First-principles data

- BaSnSb2 (space group No. 62): r²SCAN+rVV10 volumetric mass density 5.93 g/cm3, energy relative to competing phases 96 meV atom⁻¹, cohesive energy 3.41 eV/atom, N(E_F) 0.03 per eV per atom
- CuZn2GaTe4 (space group No. 121): DFT-r2SCAN mean atomic volume 27.9 Å³ per atom
- La3As2S (space group No. 71): phonons alone in r²SCAN, at 300 K electron mean free path λ at 300 K (r2SCAN, with any SOC correction) 11.7 nm, resistivity due to electron-phonon scattering at 300 K 21.83 μΩ cm
- Ta4Nb4Ru (space group No. 146): r²SCAN+rVV10 formation energy per atom -0.13 eV/atom
- Mn2Fe3Al4 (space group No. 164): r²SCAN, from the optical spectrum intraband plasma frequency 5.30 eV
- NbVCr (space group No. 74): DFT-r2SCAN bulk modulus B 200 GPa
- A15 Mo3Al (space group Pm-3n): DFT-r2SCAN 300 K resistivity of 8-nm-wide square nanowires from r2SCAN, corrected for spin-orbit interaction where applicable 44.9 μΩ cm, Drude scattering time τ at 300 K 13.0 fs, phonon-limited resistivity at 77 K from the Ziman formula (r2SCAN, including any spin-orbit correction) 2.16 μΩ cm, intraband plasma energy at the r2SCAN level 4.20 eV, r2SCAN phonon-limited temperature coefficient of resistivity α at 300 K with any correction for spin-orbit coupling 0.387 % per K, resistivity along the most resistive direction divided by that along the least resistive (r²SCAN, any spin-orbit correction included) 1.00
- tetragonal double perovskite Sr2GaSbO6(121): r²SCAN+rVV10 (remark: may be polar) E_surf 1.60 J m-2
- Tl2CdSnTe4 (space group I-42m): r²SCAN with the gap of HSE06, with independent particles maximum principal long-wavelength index of refraction 3.39, Wemple–DiDomenico oscillator energy 3.4 eV
- LiZn3Se4 (space group No. 121): r²SCAN+rVV10 current spin polarisation (positive for majority spin) 0.00 %, r.m.s. velocity on the Fermi surface 3.96 10⁵ m/s, minimum plasma energy ħω_p over all directions 2.88 eV, bulk resistivity times mean free path, ρ_0λ 24.4 10⁻¹⁶ Ω m², resistivity–mean free path product along the most favorable axis 24.4 10⁻¹⁶ Ω m², ρ_0λ along the worst transport axis 24.5 10⁻¹⁶ Ω m²
- CoIn2Ga6 (space group Fm-3m): DFT-r2SCAN calculated band gap 0.00 eV
- Li4Mg3Bi (space group No. 229): r²SCAN+rVV10 bulk modulus B 30 GPa
- Ti3SiC2 MAX phase: r²SCAN, intrinsic part, bands filled at 300 K σ_SH (r2SCAN, spin ∥ spin current) 104 ħ/e S/cm, spin Hall conductivity (r2SCAN) -142 ħ/e S/cm
- AgMg2AlTe4 (space group I-4): r²SCAN+rVV10 rigidity modulus 15 GPa, Young's modulus E 39 GPa
- ZrNb5C5 (space group No. 12): DFT-r2SCAN formation energy per atom -0.71 eV/atom
- CdP2 (space group I4122): r²SCAN+rVV10 formation energy per atom -0.17 eV/atom